Computed values

gaseous OtBu⁺, singlet, rearranged, cation of: tert-butoxyl radical by ωB97X-D3(BJ) → minimum internuclear distance r_min(C–H) 1.095 Å, shortest C-C distance 1.476 Å, minimum internuclear distance r_min(C–O) 1.268 Å
reaction HCl* + O* → OH* + Cl* on Co(0001) by harmonic transition-state theory on optB88-vdW//rev-vdW-DF2 (remark: the same calculation in rev-vdW-DF2 missed its lab check on barriers; the path may rise further; only an estimate, as no saddle converged) → log10 of the forward rate constant in site⁻¹ s⁻¹ at 200 °C and unit coverages 10.8, log10 of the forward rate constant in site⁻¹ s⁻¹ at 300 °C and unit coverages 10.9, log10 of the forward rate constant in site⁻¹ s⁻¹ at 400 °C and unit coverages 11.1, log10 kb (s⁻¹ per site, unit coverages) at 300 °C 0.4
3C-SiC in F-43m, interstitial H, in the lowest form on its migration path by HSE06 (remark: not checked against measurements) → lowest principal value of the defect elastic dipole, q = +1, Fermi energy at the valence-band maximum (expansion positive) -1.3 eV, intermediate principal value of the elastic dipole tensor (positive = expansive) for charge state +1, Fermi level at the VBM 4.1 eV, maximum principal elastic dipole, charge +1, EF − E_VBM = 0 (positive for expansion) 5.1 eV
non-crystalline In–Ga–Zn oxide with [In]:[Ga]:[Zn] = 4:2:3, Ga atom (bonded to 4 O at 1.83 to 1.91 Å), quenched sample no. 5, free of defects by LAK on r²SCAN geometries (remark: such values missed their lab check; a learned potential made the glass) → C_Q(⁷¹Ga) -13.5 MHz
non-crystalline In–Ga–Zn oxide with [In]:[Ga]:[Zn] = 1:3:6, Zn atom (neighbours O at 1.83, 1.85 and 1.91 Å; nearest metal Zn at 3.07 Å; 2.56 Å from the defect) at an O vacancy (charge +2; the missing O was bonded to 1 Ga and 3 Zn; nearest metals Zn at 2.2 Å, Ga at 2.5 Å, Zn at 2.6 Å, Zn at 2.7 Å and Zn at 3.4 Å) by r²SCAN ΔSCF (remark: not checked against measurements; a learned potential made the glass; without the cell's charged background, about 0.2 eV higher per unit of positive charge) → Zn 2p BE shift vs. mean Zn BE of the defect-free film 0.63 eV
I on Se's site in free-standing monolayer 2H-WSe2 by HSE06 (remark: the spin is unsure; such sites, shapes and spins missed their lab check) → net spin magnetic moment (q = -1) 2 μ_B
gaseous PtCl⁻, singlet, anion of: platinum monochloride by ωB97X-D3(BJ) → Pt-Cl internuclear distance 2.215 Å
Ir by PBEsol (remark: not checked against measurements) → electron-phonon coupling constant λ 0.398, transport EPC constant λtr 0.443, ω_log 18.4 meV; vs experimental value: electron–phonon coupling constant 0.35 (fcc)
corundum (Al2O3), N_O–V_O, charge 0, spin 1/2, about C1 symmetry, nucleus: Al with 5 O at 1.85 to 1.94 Å, with the most spin by PBEsol on HSE06 geometries → ²⁷Al CQ 6.07 MHz, net spin within the atom's Voronoi cell 0.249 electrons
a-InGaZnO4 (cooling rate 270 K/ps), O atom (bonded to 1 In, 2 Ga and 1 Zn; 2.98 Å from the defect) at interstitial H (charge -1; as a hydroxyl; nearest metals Ga at 2.3 Å, Ga at 2.6 Å, In at 2.9 Å, Ga at 2.9 Å and Zn at 3.0 Å) by LAK on r²SCAN geometries (remark: such values missed their lab check; a learned potential made the glass; metals trap two of the electrons, and in HSE06 such forms are almost never as stable as charge +1; includes a lasting rearrangement of the glass) → oxygen-17 quadrupolar coupling C_Q 2.30 MHz
V_As centre in the near-interface region of Al2O3 on cation-terminated In0.5Ga0.5As(001), interface 2: lower cation-terminated In0.5Ga0.5As(001) against Al2O3, depth in In0.5Ga0.5As: 4.8 Å, nearest neighbors of site: 2 Ga + 2 In by HSE06 (remark: one site in one model; this method missed its lab check) → isotropic Ga-69 hyperfine coupling constant of the atom with the largest spin density, charge state -2 886.6 MHz
the product complex of the gas-phase ligand exchange WOF4 + Zn(C2H5)2 → WO(C2H5)F3 + Zn(C2H5)F, singlet by PW6B95-D3(BJ)//ωB97X-D3(BJ) (remark: not checked against measurements) → ΔH_298 with respect to the isolated reactants -92.4 kJ mol⁻¹
clean tungsten (110) surface, MoCl5 adsorbed on a full inhibitor layer of acetic acid (bound by AcOH → C2H3O2* + ½ H2; 7.4 per nm²), surface cell area 1.48 nm², p = 10 Pa by transition-state theory on rev-vdW-DF2//r²SCAN+rVV10 (remark: not checked against measurements; each molecule is taken to wait as the bound ion; the adsorbed precursor is ionized, so this holds only at about one per cell; with estimated vibrations) → log10 of the fractional coverage of physisorbed or chemisorbed intact molecules in equilibrium with the gas at 400 °C, not counting reactions -2.9
HfO2:(La,Nb) in the polar Pca2₁ phase, on 6.25% and 6.25% of cation sites respectively, film orientation (001), -2% biaxial strain, Hf28La2Nb2O64 simulation cell, one quasi-random structure by r²SCAN+rVV10 → O effective coordination number 3.3, average bond distance of O to its bonded neighbors 2.115 Å
amorphous In-Zn oxide (In:Zn = 1:1), O atom (neighbours Zn at 2.00 Å (which has 4 O), Zn at 2.04 Å (4 O), In at 2.11 Å (5 O), In at 2.29 Å (5 O)), defect-free, quenched sample 4, 1 eV broadening, energy scale calibrated to ZnO's measured peak by r²SCAN with a full core hole (remark: such values missed their lab check; a learned potential made the glass) → onset energy of the oxygen K-edge NEXAFS spectrum at the 0.25 Mb level 531.59 eV, centroid energy of the O K-edge absorption spectrum between 528 and 548 eV 538.38 eV, energy position of peak 1 of 3 in the O K-edge X-ray absorption near-edge structure 533.4 eV, energy position of oxygen K-edge XANES peak 2 of 3 538.3 eV, O K-edge XANES peak position (peak 3 of 3) 540.4 eV
hexagonal NaPt3B in P6/mmm, hexagonal, after r2SCAN structural relaxation by HSE06 + Boltzmann transport with a constant mean free path (remark: the same calculation in r2SCAN missed its lab check; a component's sign depends on the scattering that is assumed) → ordinary Hall coefficient R0 at 295 K in a weak field parallel to a (negative for electron-like carriers) -1.78 ×10⁻¹⁰ m³/C, low-field ordinary Hall coefficient RH at 295 K for B ∥ c 2.78 ×10⁻¹⁰ m³/C, orientationally averaged weak-field ordinary Hall coefficient at 295 K -0.258 ×10⁻¹⁰ m³/C
CH4 adsorbed on the hydroxylated monoclinic ZrO2 (-111) surface (4.5 bridging OH/nm²), not dissociated, surface concentration 0.75E14 cm-2 by r²SCAN+rVV10 → d_min(C_ads-Zr_surf) 3.19 Å, maximum change in C–H bond length upon adsorption 0.006 Å
monoclinic Ga2O3, Pt_Ga defect, Wyckoff position 4i, 6-fold coordinated by O, average bond length 2.00 Å by r²SCAN with HSE06 band edges (remark: spin-orbit coupling matters here, and is left out; less sure for a partly filled d or f shell; the carriers may be the host's own; a charge may not be stable; the host's gap may be too narrow) → (2+/+) level relative to the valence band maximum 0.55 eV, (2+/+) level's depth below the conduction band minimum 3.64 eV
gas-phase dissociative electron attachment e⁻ + Al(NMe2)3 → Al(NMe2)2 + NMe2⁻ by PBE0-D3(BJ)//ωB97X-D3(BJ) (remark: not checked against measurements) → thermodynamic energy threshold E_thr at 0 K 3.35 eV
Ru on free-standing graphene with a 21.8° tilt GB (5-7 defects), relaxed adsorption geometry by r²SCAN+rVV10 → Ru Bader charge 0.59 e, μ_Ru (Hirshfeld) 1.99 μ_B, net magnetic moment (spin) 2 μ_B, minimum Ru–C separation 2.25 Å
low quartz (SiO2), C_Si–O_i, charge 0, atom: C with 4 O at 1.38 to 1.41 Å, part of the defect by HSE06 ΔSCF on r²SCAN geometries (remark: such values missed their lab check) → C 1s binding energy minus that of carbon substituting for silicon in charge state 0 -0.53 eV
diamond cubic Si in Fd-3m, Sn on Si's site, neutral, 1e20 defects/cm³ by r²SCAN + T-matrix and Boltzmann transport (remark: this method missed its lab check) → κL (300 K, boundary MFP 20 nm) 13.8 W/(m·K), κL (300 K, boundary MFP 100 nm) 26.9 W/(m·K), κL (300 K, boundary MFP 1000 nm) 41.2 W/(m·K)
TiO2 (rutile), (101) film strained 50% of the way to the lattice of IrO2, space group P21/c, the ideal rutile cell's axes by PBEsol (remark: not checked against measurements) → unit-cell edge length a 4.614 Å, lattice constant b 4.533 Å, unit-cell edge length c 2.944 Å, Vf.u. 30.79 Å³, greatest deviation of any interaxial angle from 90° 0.3 °
AlCl3 adsorbed on graphite(0001), not dissociated, surface concentration 0.77E14 cm-2 by r²SCAN+rVV10 → min. nonbonded d(Al···C), Al in adsorbate, C in surface 2.94 Å, maximum change in Al–Cl bond length upon adsorption 0.014 Å